Crystal & Symmetry & Theory & Remark & net magnetic moment μ [Bohr magnetons per atom] \\
\hline
chalcopyrite AgAlS2 & I-42d & r2SCAN+rVV10 & - & 0.00 \\
rhombohedral BeAlAsPo & No. 160 & r2SCAN+rVV10 & - & 0.00 \\
OsAsS & P21 & r2SCAN+rVV10 & - & 0.00 \\
La7Ti8O24 & R32 & r²SCAN & the magnetic order is undecided & 0.13 \\
orthorhombic YTcRu & No. 46 & r²SCAN & - & 0.00 \\
ScAl4N5 & R3m & HSE06 & - & 0.00 \\
tetragonal Mg3Ga2P4 & No. 121 & r²SCAN & - & 0.00 \\
monoclinic TlCu3S2 & No. 14 & r²SCAN & - & 0.00 \\